wurtzite GaN [P63mc], Li on Ga's site next to a vacancy of N, charge 0, spin 1/2, about Cs symmetry, nucleus: Ga with 3 N at 1.90 to 1.91 Å, with the most spin, mean of 2 alike by r2SCAN on HSE06 geometries (remark: this charge is never the stable one; the isotropic part lacks core polarization; in a test radical the isotropic part was over 25% off the all-electron value) -> gallium-69 contact hyperfine constant 215 MHz, axial hyperfine coupling constant b of ⁶⁹Ga (with A∥ = a + 2b) 37.7 MHz
beta-gallium sesquioxide [C2/m], Pb_Ga defect, charge 0, spin 1/2, on the Ga site with 6 O at a mean 2.00 Å, about Cs symmetry, nucleus: Ga with 6 O at 1.92 to 2.10 Å, 5.49 Å from the atom with the most spin, mean of 2 alike by hybrid DFT (HSE06) (remark: this charge is never the stable one; the isotropic part lacks core polarization) -> gallium-69 contact hyperfine constant 14.1 MHz, axial hyperfine coupling constant b of ⁶⁹Ga (with A∥ = a + 2b) 0.18 MHz